PET-MAD-S 1.6 (machine-learned potential) run on chalcopyrite MgSiN2 in I-42d, -2.25% uniaxial strain along [110] finished: energy difference ΔE with respect to the unstrained lattice = 3.432 meV per atom, uniaxial stress (tension positive) = -4.716 GPa
GGA-PBEsol run on Na6Cl5I in Cmmm, +1.5% biaxial strain in the (001) plane, other dimensions held finished: energy difference ΔE with respect to the unstrained lattice = 1.157 meV per atom, direction-averaged in-plane stress σ_ip (positive for tension) = 0.817 GPa
MACE-MPA-0+D3(BJ) (machine-learned potential) run on MgCdZn₂O₄ in Amm2, biaxially strained by +1.2% in the (001) plane finished: energy difference ΔE with respect to the unstrained lattice = 1.883 meV per atom, direction-averaged in-plane stress σ_ip (positive for tension) = 1.826 GPa
GGA-PBE run on Mg₅ZnO₆ in C2/m, (001) biaxial strain, ε_∥ = +2%, ε_⊥ = 0 finished: energy difference ΔE with respect to the unstrained lattice = 8.114 meV per atom, direction-averaged in-plane stress σ_ip (positive for tension) = 6.752 GPa
PET-MAD-S 1.6 (machine-learned potential) run on 10H-silicon carbide in P3m1, [11̄00] axis strained uniaxially by +3.6% finished: energy difference ΔE with respect to the unstrained lattice = 17.66 meV per atom, uniaxial stress (tension positive) = 15.01 GPa
r²SCAN run on ordered In₀.₇₅Ga₀.₂₅Te in I422, biaxially strained by -1.5% in the (110) plane finished: energy difference ΔE with respect to the unstrained lattice = 2.812 meV per atom, direction-averaged in-plane stress σ_ip (positive for tension) = -0.928 GPa
PET-OMat-S+D3(BJ) (machine-learned potential) run on TaSbV₂O₁₀ in P4, biaxially strained by -1.6% in the (001) plane finished: energy difference ΔE with respect to the unstrained lattice = 3.023 meV per atom, direction-averaged in-plane stress σ_ip (positive for tension) = -2.402 GPa
PBE+D3(BJ) run on In₄TeSeS₂ in P3m1, (0001) biaxial strain, ε_∥ = +3%, ε_⊥ = 0 finished: energy difference ΔE with respect to the unstrained lattice = 12.75 meV per atom, direction-averaged in-plane stress σ_ip (positive for tension) = 2.192 GPa
PET-OMat-S (machine-learned potential) run on SrScB4C4 in P4/m, -2% uniaxial strain along [110] finished: energy difference ΔE with respect to the unstrained lattice = 5.899 meV per atom, uniaxial stress (tension positive) = -8.881 GPa
PET-OMAD-S (machine-learned potential) run on Cd₆Se₅Te in R3, [0001] axis strained uniaxially by +2% finished: energy difference ΔE with respect to the unstrained lattice = 2.047 meV per atom, uniaxial stress (tension positive) = 1.145 GPa
GGA-PBE run on GaAlAsSb in P3m1, [0001] axis strained uniaxially by -1.6% finished: energy difference ΔE with respect to the unstrained lattice = 2.483 meV per atom, uniaxial stress (tension positive) = -1.810 GPa
GGA-PBEsol run on CZTS in I4̄, biaxially strained by -0.8% in the (001) plane finished: energy difference ΔE with respect to the unstrained lattice = 0.748 meV per atom, direction-averaged in-plane stress σ_ip (positive for tension) = -0.696 GPa
PBE+D3(BJ) run on BaMg₂Bi₂ in P3̄m1, biaxially strained by -1.5% in the (0001) plane finished: energy difference ΔE with respect to the unstrained lattice = 3.613 meV per atom, direction-averaged in-plane stress σ_ip (positive for tension) = -1.154 GPa
PET-OMAD-S (machine-learned potential) run on Cu₆SnSb in Pmm2, [001] axis strained uniaxially by +3% finished: energy difference ΔE with respect to the unstrained lattice = 2.321 meV per atom, uniaxial stress (tension positive) = 1.756 GPa
EAM (force field) run on Pd₃AuCu₄ in Pmm2, -3% strain along the [001] axis, no transverse cell relaxation finished: energy difference ΔE with respect to the unstrained lattice = 8.628 meV per atom, uniaxial stress (tension positive) = -6.944 GPa
PET-MAD-S 1.6 (machine-learned potential) run on Nb₂CN in R3̄m, +1.6% strain along the [0001] axis, no transverse cell relaxation finished: energy difference ΔE with respect to the unstrained lattice = 3.772 meV per atom, uniaxial stress (tension positive) = 6.661 GPa
GGA-PBE run on ordered W₀.₆Mo₀.₄ in C2/m, biaxially strained by -2% in the (010) plane (remark: doubtful) finished: energy difference ΔE with respect to the unstrained lattice = 20.76 meV per atom
GGA-PBEsol run on rhombohedral Al4C3 in R-3m, +2% uniaxial strain along [0001] finished: energy difference ΔE with respect to the unstrained lattice = 4.886 meV per atom, uniaxial stress (tension positive) = 6.736 GPa
PET-OMat-S (machine-learned potential) run on CoAuAs₂S₂ in P2₁, biaxially strained by +1.5% in the (010) plane finished: energy difference ΔE with respect to the unstrained lattice = 4.141 meV per atom, direction-averaged in-plane stress σ_ip (positive for tension) = 2.531 GPa
optB88-vdW run on HfSSe in P3m1, +4.5% strain along the [0001] axis, no transverse cell relaxation finished: energy difference ΔE with respect to the unstrained lattice = 4.749 meV per atom, uniaxial stress (tension positive) = 1.206 GPa
DFT-LDA run on ordered In₀.₅Ga₁.₅O₃ in R3, biaxially strained by -1.5% in the (0001) plane finished: energy difference ΔE with respect to the unstrained lattice = 6.790 meV per atom, direction-averaged in-plane stress σ_ip (positive for tension) = -6.926 GPa
PET-OMAD-S (machine-learned potential) run on ordered Ge₀.₅Sn₀.₅Se₂, 2D form, in-plane ε_xx = ε_yy = +0.8% finished: energy difference ΔE with respect to the unstrained lattice = 1.367 meV per atom, average in-plane stress σ_2D (+ tensile, − compressive) = 0.681 N/m
PBE+D3 run on Sn2SSe3 in P-3m1, +0.5% biaxial strain in the (0001) plane finished: energy difference ΔE with respect to the unstrained lattice = 0.454 meV per atom, direction-averaged in-plane stress σ_ip (positive for tension) = 0.561 GPa
MACE-MPA-0 (machine-learned potential) run on ordered Si₀.₅Sn₀.₅ in Fm3̄m, biaxially strained by +0.75% in the (001) plane finished: energy difference ΔE with respect to the unstrained lattice = 1.153 meV per atom, direction-averaged in-plane stress σ_ip (positive for tension) = 1.083 GPa